Calculated properties

According to DD-RSH-CAM, interstitial In in wurtzite InSb (P63mc) (remark: further charges may be stable) has a (+/0) thermodynamic transition level above the valence band edge of 0.45 eV and a (+/0) thermodynamic transition level below the conduction band edge of 0.00 eV.
At the r²SCAN level, a (110)-oriented B1 KH surface (half a layer of KH termination above KH) shows a surface relaxation Δz of the outer K atoms (relative to the slab center, outward positive) of -0.15 Å and a surface relaxation Δz of the outer H atoms (relative to the slab center, outward positive) of -0.17 Å.
According to HSE06, the (001) surface of tetragonal CaTiO3 (I4/mcm) (ending in CaO over TiO2, from the bulk band edges) has an ionization potential (IP) of 4.96 eV.
At the HSE06 level, an interstitial H atom neighboring Be at the Si position (Hᵢ–Be_Si) in 4H-SiC shows a complex binding energy (energy released on pairing) for (Be_Si–Hᵢ)⁰ formed from Be_Si⁻ + Hᵢ⁺ of 2.12 eV and a complex binding energy (energy released on pairing) for (Be_Si–Hᵢ)⁻ formed from Be_Si²⁻ + Hᵢ⁺ of 3.02 eV.
At the HSE06 level, a (116)-oriented Sr₂NdCu₂NbO₈ surface (I4/mcm) (half a layer of O termination above 2 O, from the bulk band edges) (remark: 4f levels left out) shows an ionization potential (IP) of 6.49 eV.
According to r²SCAN with HSE06 band edges, antisite Na on the K sublattice (Na_K) in KNaNdTaO₅ (P4/nmm) has an unpaired-spin count for q = +1 of 1 and an unpaired-spin count for q = 0 of 0.00.
At the r²SCAN level, Hf at infinite dilution in ZrSi₂ (Cmcm) (remark: it replaces Zr) shows an enthalpy of solution at saturation of 0.03 eV and a volume difference relative to the pure host of -1.4 Å³ per solute atom.
According to r²SCAN, a (101̄0)-oriented paralstonite BaCa(CO₃)₂ surface (O termination above O and Ca) has a calculated surface bandgap E_g of 4.32 eV.
At the HSE06 level, a (001)-oriented BaAl₄O₇ surface (C2/c) (O termination above O and Al₂O, from the bulk band edges) shows an electron affinity of 1.42 eV.
At the r²SCAN+rVV10 level, the (101) surface of BaAgTeF (P4/nmm) (ending in Ba over AgF) shows a surface relaxation Δz of the outer Ba atoms (relative to the slab center, outward positive) of -0.28 Å.
According to r²SCAN+rVV10, a (001)-oriented stannite-type Cu₂HgGeTe₄ surface (half a layer of Cu termination above 2 Te) has a mean in-plane tensile surface stress of 0.2 N/m.
According to r²SCAN with HSE06 band edges, W at the Ga position (W_Ga) in hexagonal GaN (remark: further charges may be stable) has an unpaired-spin count for q = +3 of 0.00, an unpaired-spin count for q = +2 of 1 and an unpaired-spin count for q = +1 of 2.
According to r²SCAN with HSE06 band edges, an interstitial H atom (Hᵢ) in ceria (CeO₂) (growth conditions giving the lowest defect formation energy) has a charge-state +1 formation energy (E_F at the VB maximum) of -1.20 eV, a charge-state 0 formation energy (E_F at the VB maximum) of 1.80 eV and a charge-state -1 formation energy (E_F at the VB maximum) of 5.24 eV.
According to HSE06, the (011) surface of TaVO5 (Pnma) (ending in O over half a plane of O and V, from the bulk band edges) has an ionization potential (IP) of 10.16 eV.
At the r²SCAN level, a (110)-oriented NaCl-type YAs surface (YAs termination above YAs) shows a surface relaxation Δz of the outer Y atoms (relative to the slab center, outward positive) of -0.21 Å and a surface relaxation Δz of the outer As atoms (relative to the slab center, outward positive) of 0.07 Å.
At the r²SCAN level, a (100)-oriented Y₂RuZn surface (P4/mmm) (RuZn termination above 2 Y) shows a workfunction of 3.99 eV.
According to r²SCAN with HSE06 band edges, F at the O position (F_O) in BiBO₃ (P2₁/c) (4e site (0.17, 0.62, 0.47)) (remark: further charges may be stable) has a zero-phonon line for hole capture in charge state -1 of 3.12 eV, a relaxation energy E_rel (hole capture, initial charge -1) of 1.40 eV, an average vibrational quantum for hole capture by a center of charge -1 of 62 meV, a classical barrier ΔE_b for non-radiative hole capture in the -1 charge state of 0.53 eV, a luminescence band maximum for radiative capture of a hole by the defect with charge -1 of 1.72 eV and an emission linewidth at 300 K for hole capture by the -1 charge state of 0.76 eV.
At the r²SCAN with HSE06 band edges level, antisite Ge on the At sublattice (Ge_At) in GeAt₄O₁₂ (P1̄) (2i site, fractional coordinates 0.01, 0.72, 0.33, in equilibrium with the competing phases the host would decompose into) shows a defect formation enthalpy with the Fermi energy at midgap of 1.91 eV.
According to r²SCAN, a (100)-oriented Bi₂InS₄ surface (Pbam) (Bi termination above S, S and In) has a surface relaxation Δz of the outer Bi atoms (relative to the slab center, outward positive) of -0.02 Å.
At the r²SCAN+rVV10 with HSE06 band edges level, antisite Ag on the Cs sublattice (Ag_Cs) in CsAgO (I4/mmm) (growth conditions giving the lowest defect formation energy) (remark: further charges may be stable) shows a charge-state 0 formation energy (E_F at the VB maximum) of 1.47 eV, a charge-state -1 formation energy (E_F at the VB maximum) of 4.30 eV and a charge-state -2 formation energy (E_F at the VB maximum) of 7.07 eV.
According to HSE06, N at the S position (N_S) in stibnite-type Bi₂S₃ (4c position, (x, y, z) = (0.21, 0.25, 0.31)) has a (3+/2+) thermodynamic transition level above the valence band edge of 0.74 eV, a (3+/2+) thermodynamic transition level below the conduction band edge of 1.25 eV, a (2+/+) thermodynamic transition level above the valence band edge of 0.79 eV, a (2+/+) thermodynamic transition level below the conduction band edge of 1.20 eV, a (+/-) thermodynamic transition level above the valence band edge of 0.94 eV and a (+/-) thermodynamic transition level below the conduction band edge of 1.05 eV.
At the r²SCAN with HSE06 band edges level, a S monovacancy (V_S) in AuInS (P2₁/c) (growth conditions giving the lowest defect formation energy) (remark: further charges may be stable) shows a defect formation enthalpy with the Fermi energy at midgap of 1.58 eV.
According to r²SCAN with HSE06 band edges, Cr at the Na position (Cr_Na) in RbNa₂BO₃ (Pmmn) has a (2+/+) thermodynamic transition level above the valence band edge of 1.55 eV, a (2+/+) thermodynamic transition level below the conduction band edge of 3.30 eV, a (+/0) thermodynamic transition level above the valence band edge of 3.84 eV and a (+/0) thermodynamic transition level below the conduction band edge of 1.01 eV.
At the r²SCAN with HSE06 band edges level, interstitial H in CdZn2S3 (Cc) shows a (+/-) thermodynamic transition level above the valence band edge of 2.03 eV and a (+/-) thermodynamic transition level below the conduction band edge of 0.79 eV.